Computed values

Calculations on a neutral Cu antisite on the Al site (next to 6 Al, 4 Cu and 2 Pt) in Pt3Cu2Al3 (P4mm) (32-atom supercell, elemental reference states) with PBEsol yield a defect formation energy of 0.21 eV.